[PBE] Sc6InN7 [R-3m, No. 166], +0.75% uniaxial strain along [11-20]: lattice parameter c = 54.86 Å, mass per unit volume = 4.851 g/cm³, mean NN distance = 2.261 Å, smallest first-neighbour distance of scandium = 2.240 Å, distance from scandium to the furthest atom in its first coordination sphere = 2.281 Å, mean transverse normal strain = -0.147 %
[PBEsol] Zr3Mo3GaSn [R3], +1.5% uniaxial strain along [1-100]: lattice parameter c = 8.980 Å, mass per unit volume = 8.637 g/cm³, mean NN distance = 2.642 Å, smallest first-neighbour distance of tin = 2.862 Å, distance from tin to the furthest atom in its first coordination sphere = 3.015 Å, mean transverse normal strain = -0.520 %
[PBE] AuAlSe2 [P3m1, No. 156] (remark: doubtful): lattice parameter c = 6.917 Å
[PBE] ordered LiZn0.5Cd0.5P [P-4m2, No. 115], +2% uniaxial strain along [100]: lattice parameter c = 5.920 Å, mass per unit volume = 3.966 g/cm³, mean NN distance = 2.549 Å, smallest first-neighbour distance of zinc = 2.504 Å, distance from zinc to the furthest atom in its first coordination sphere = 2.543 Å, mean transverse normal strain = -0.385 %
[PBE] Mo2Cr2CN3 [P3m1, No. 156], +1% biaxial strain in the (10-10) plane (remark: doubtful): lattice parameter c = 10.94 Å, mass per unit volume = 7.758 g/cm³, mean NN distance = 2.089 Å, smallest first-neighbour distance of carbon = 2.051 Å, distance from carbon to the furthest atom in its first coordination sphere = 2.186 Å, out-of-plane strain normal to (10-10) = -0.557 %
[rev-vdW-DF2] Sc4C2Ge [R3m, No. 160] (remark: doubtful): lattice parameter c = 33.46 Å
[PBE] LiCdPO4 [I-4], +1.6% biaxial strain in the (110) plane: lattice parameter c = 7.728 Å, mass per unit volume = 3.636 g/cm³, mean NN distance = 1.720 Å, smallest first-neighbour distance of cadmium = 2.232 Å, distance from cadmium to the furthest atom in its first coordination sphere = 2.236 Å, out-of-plane strain normal to (110) = -1.629 %
[PBEsol] ordered Ca0.5Sr0.5Hf0.5Ti0.5O3 [Pmm2, No. 25] (remark: doubtful): lattice parameter c = 4.152 Å